DFT results

potassium magnesium hafnium oxide K2MgHfO4 (C2/m) by WC -> average electron effective mass 0.75 m0
galena (PbS) (Fm-3m), started as Pmmn by PET-MAD-S 1.6 (machine-learned potential) -> bulk elastic modulus 56 GPa; vs expt.: bulk modulus = 59.33 GPa (rock salt, single crystal, from stiffness constants)
gallium phosphide GaP, [110] axis strained uniaxially by -2% by PW91 -> average electron effective mass 0.31 m0; vs expt.: GaP (F-43m): electron mass = 0.25 m_e (n-type, cyclotron mass, B along [100], pulsed-field cyclotron resonance)
TaNbN2 (Pm), +2% uniaxial strain along [100], other dimensions held by PET-OMat-S (machine-learned potential) -> strain energy Es 6.985 meV per atom, uniaxial stress σ (positive in tension) 9.327 GPa